{"formula": "Cr(SeO3)2", "sg": "P21/c", "xc": "r2SCAN+rVV10", "largest atomic moment [μB]": 1.76, "magnetisation [T]": 0.20, "lead of parallel spins over the best other order [meV per magnetic atom]": 8}
{"formula": "NiFeO(PO₄)", "sg": "C2/c, #15", "xc": "r2SCAN+U", "largest atomic moment [μB]": 3.98, "magnetisation [T]": 0.00, "lead of parallel spins over the best other order [meV per magnetic atom]": -64.1}
{"formula": "CeRe₄Al₂ intermetallic", "sg": "Cmmm, #65", "xc": "DFT (PBE)", "largest atomic moment [μB]": 0.34, "magnetisation [T]": 0.00, "size of the spin polarisation at Fermi level [%]": 0.0, "lead of parallel spins over the best other order [meV per magnetic atom]": -1}
{"formula": "sodium plutonium oxide Na₅Pu₃O₁₂", "sg": "P6̄, #174", "xc": "r2SCAN meta-GGA", "remark": "the magnetic order is undecided", "largest atomic moment [μB]": 1.64, "magnetisation [T]": 0.20, "size of the spin polarisation at Fermi level [%]": 100, "lead of parallel spins over the best other order [meV per magnetic atom]": 0.0}
{"formula": "potassium manganese iron arsenide KMnFeAs₂", "sg": "I4̄m2, #119", "xc": "r2SCAN meta-GGA", "largest atomic moment [μB]": 3.58, "magnetisation [T]": 0.00, "lead of parallel spins over the best other order [meV per magnetic atom]": -374}
{"formula": "V6Co5Ge5", "sg": "I-4", "xc": "r2SCAN meta-GGA", "largest atomic moment [μB]": 0.84, "magnetisation [T]": 0.05, "size of the spin polarisation at Fermi level [%]": 97, "lead of parallel spins over the best other order [meV per magnetic atom]": 5}
{"formula": "Fe3Cr5O12", "sg": "R3", "xc": "r2SCAN meta-GGA", "largest atomic moment [μB]": 3.76, "magnetisation [T]": 0.24, "lead of parallel spins over the best other order [meV per magnetic atom]": -177}
{"formula": "NaBaFeF5", "sg": "I4/mmm", "xc": "r2SCAN meta-GGA", "largest atomic moment [μB]": 3.46, "magnetisation [T]": 0.00, "lead of parallel spins over the best other order [meV per magnetic atom]": -1}
{"formula": "β-titanium trichloride", "xc": "r2SCAN+U+rVV10", "largest atomic moment [μB]": 0.73, "magnetisation [T]": 0.00, "lead of parallel spins over the best other order [meV per magnetic atom]": -187}
{"formula": "TiTa2O6", "sg": "P42/mnm", "xc": "DFT (PBE)", "largest atomic moment [μB]": 0.67, "magnetisation [T]": 0.00, "size of the spin polarisation at Fermi level [%]": 0.0, "lead of parallel spins over the best other order [meV per magnetic atom]": -20}
{"formula": "Mn₄CoIrGa₂ intermetallic", "sg": "Pmn2₁, #31", "xc": "r2SCAN meta-GGA", "largest atomic moment [μB]": 3.64, "magnetisation [T]": 0.00, "size of the spin polarisation at Fermi level [%]": 0.0, "lead of parallel spins over the best other order [meV per magnetic atom]": -133}
{"formula": "CaCoIr intermetallic", "sg": "Imma, #74", "xc": "r2SCAN meta-GGA", "largest atomic moment [μB]": 1.77, "magnetisation [T]": 0.00, "size of the spin polarisation at Fermi level [%]": 0.0, "lead of parallel spins over the best other order [meV per magnetic atom]": -40}
{"formula": "praseodymium cobalt germanide PrCo₂Ge₂", "sg": "I4/mmm, #139", "xc": "DFT (PBE)", "remark": "4f moments left out", "largest atomic moment [μB]": 0.33, "magnetisation [T]": 0.00, "size of the spin polarisation at Fermi level [%]": 0.0, "lead of parallel spins over the best other order [meV per magnetic atom]": -2}
{"formula": "lutetium chromium fluoride LuCrF₆", "sg": "Fm3̄m, #225", "xc": "r2SCAN+U", "largest atomic moment [μB]": 2.41, "magnetisation [T]": 0.00, "lead of parallel spins over the best other order [meV per magnetic atom]": -1}
{"formula": "LiCrVO₄F", "sg": "P1̄, #2", "xc": "PBE+U", "largest atomic moment [μB]": 2.41, "magnetisation [T]": 0.00, "lead of parallel spins over the best other order [meV per magnetic atom]": -2}
{"formula": "lithium vanadyl phosphate (LiVO(PO₄))", "sg": "P1, #1", "xc": "r2SCAN+U+rVV10", "remark": "the magnetic order is undecided", "largest atomic moment [μB]": 0.74, "magnetisation [T]": 0.00, "lead of parallel spins over the best other order [meV per magnetic atom]": 0.0}